formula  system  method  result
gaseous POBr2  name: dibromooxophosphorus  ωB97X-D3(BJ)  net atomic charge of phosphorus in the Hirshfeld scheme 0.34 e; net atomic charge of oxygen in the Hirshfeld scheme -0.32 e; partial charge per Br atom (Hirshfeld) -0.01 e; P Hirshfeld spin population 0.45; O Hirshfeld spin population 0.21; unpaired spin population on each bromine from Hirshfeld analysis 0.17
gaseous BuPO3H2⁺  doublet, rearranged, cation of: butylphosphonic acid  ωB97X-D3(BJ)  net atomic charge of phosphorus in the Hirshfeld scheme 0.61 e; P Hirshfeld spin population 0.01
gaseous PCl3⁺  doublet, cation of: phosphorus trichloride  ωB97X-D3(BJ)  net atomic charge of phosphorus in the Hirshfeld scheme 0.45 e; partial charge per Cl atom (Hirshfeld) 0.18 e; P Hirshfeld spin population 0.54; unpaired spin population on each chlorine from Hirshfeld analysis 0.15
gaseous PFCl⁺  singlet, cation of: chlorofluorophosphorus  ωB97X-D3(BJ)  net atomic charge of phosphorus in the Hirshfeld scheme 0.74 e; net atomic charge of fluorine in the Hirshfeld scheme 0.00 e; net atomic charge of chlorine in the Hirshfeld scheme 0.25 e
gaseous P(SH)⁺  doublet, cation of: (sulfanyl)phosphorus  ωB97X-D3(BJ)  net atomic charge of phosphorus in the Hirshfeld scheme 0.56 e; Hirshfeld charge on the SH ligand 0.44 e; P Hirshfeld spin population 0.89; Hirshfeld spin population on the sulfanyl ligand 0.11
gaseous PFCl2⁻  doublet, anion of: dichlorofluorophosphine  ωB97X-D3(BJ)  net atomic charge of phosphorus in the Hirshfeld scheme 0.09 e; net atomic charge of fluorine in the Hirshfeld scheme -0.17 e; partial charge per Cl atom (Hirshfeld) -0.46 e; P Hirshfeld spin population 0.80; F Hirshfeld spin population 0.08; unpaired spin population on each chlorine from Hirshfeld analysis 0.06
gaseous POF⁺  doublet, cation of: fluorooxophosphorus  ωB97X-D3(BJ)  net atomic charge of phosphorus in the Hirshfeld scheme 0.97 e; net atomic charge of oxygen in the Hirshfeld scheme -0.04 e; net atomic charge of fluorine in the Hirshfeld scheme 0.06 e; P Hirshfeld spin population 0.48; O Hirshfeld spin population 0.41; F Hirshfeld spin population 0.11
gaseous PCl2(OSiMe3)  name: dichloro(trimethylsiloxy)phosphine  ωB97X-D3(BJ)  net atomic charge of phosphorus in the Hirshfeld scheme 0.28 e; partial charge per Cl atom (Hirshfeld) -0.11 e; Hirshfeld charge on the trimethylsiloxo ligand -0.07 e
gaseous PCl2(NEtMe)⁻  doublet, anion of: dichloro(ethylmethylamino)phosphine  ωB97X-D3(BJ)  net atomic charge of phosphorus in the Hirshfeld scheme 0.12 e; lowest Hirshfeld partial charge on any Cl atom -0.51 e; highest net charge on an individual chlorine atom from Hirshfeld population analysis -0.42 e; Hirshfeld group charge of the methylethylamido (NMeEt) ligand -0.19 e; P Hirshfeld spin population 0.73; minimum Cl atomic spin population (Hirshfeld) 0.04
gaseous PMe2  name: dimethylphosphorus  ωB97X-D3(BJ)  net atomic charge of phosphorus in the Hirshfeld scheme 0.07 e; net Hirshfeld charge of each methyl (CH3) ligand -0.03 e; P Hirshfeld spin population 0.82; sum of Hirshfeld atomic spin populations within each CH3 ligand 0.09
gaseous PFCl2⁺  doublet, cation of: dichlorofluorophosphine  ωB97X-D3(BJ)  net atomic charge of phosphorus in the Hirshfeld scheme 0.58 e; net atomic charge of fluorine in the Hirshfeld scheme -0.01 e; partial charge per Cl atom (Hirshfeld) 0.22 e; P Hirshfeld spin population 0.58; F Hirshfeld spin population 0.08; unpaired spin population on each chlorine from Hirshfeld analysis 0.17
gaseous PO2(OH)⁻  doublet, anion of: hydroxodioxophosphorus  ωB97X-D3(BJ)  net atomic charge of phosphorus in the Hirshfeld scheme 0.19 e; Hirshfeld atomic charge of each terminal O bound to the P centre -0.49 e; hydroxo ligand Hirshfeld charge q(OH) -0.19 e; P Hirshfeld spin population 0.58; spin population (Hirshfeld) of each terminal oxygen attached to the central phosphorus 0.16; spin population (Hirshfeld) of the hydroxido ligand 0.10
gaseous P(vinyl)2⁻  singlet, anion of: divinylphosphorus  ωB97X-D3(BJ)  net atomic charge of phosphorus in the Hirshfeld scheme -0.26 e; Hirshfeld charge on each vinyl ligand -0.37 e
gaseous PMe2(OSiMe3)  name: dimethyl(trimethylsiloxy)phosphine  ωB97X-D3(BJ)  net atomic charge of phosphorus in the Hirshfeld scheme 0.18 e; net Hirshfeld charge of each methyl (CH3) ligand -0.03 e; Hirshfeld charge on the trimethylsiloxo ligand -0.14 e
gaseous P(SiH3)⁻  doublet, anion of: (silyl)phosphorus  ωB97X-D3(BJ)  net atomic charge of phosphorus in the Hirshfeld scheme -0.63 e; silyl group charge (Hirshfeld) -0.37 e; P Hirshfeld spin population 0.86; spin population on the SiH3 fragment from Hirshfeld analysis 0.14
gaseous PO2Cl⁺  doublet, cation of: chlorodioxophosphorus  ωB97X-D3(BJ)  net atomic charge of phosphorus in the Hirshfeld scheme 0.76 e; lowest Hirshfeld partial charge on any O atom -0.15 e; highest net charge on an individual oxygen atom from Hirshfeld population analysis 0.06 e; net atomic charge of chlorine in the Hirshfeld scheme 0.33 e; P Hirshfeld spin population 0.03; minimum O atomic spin population (Hirshfeld) 0.08
gaseous P(SH)3⁺  doublet, cation of: tris(sulfanyl)phosphine  ωB97X-D3(BJ)  net atomic charge of phosphorus in the Hirshfeld scheme 0.28 e; Hirshfeld partial charge on each hydrosulfide ligand 0.24 e; P Hirshfeld spin population 0.45; Hirshfeld spin population on each sulfanyl ligand 0.19
gaseous P(SH)2  name: bis(sulfanyl)phosphorus  ωB97X-D3(BJ)  net atomic charge of phosphorus in the Hirshfeld scheme 0.02 e; Hirshfeld partial charge on each hydrosulfide ligand -0.01 e; P Hirshfeld spin population 0.70; Hirshfeld spin population on each sulfanyl ligand 0.15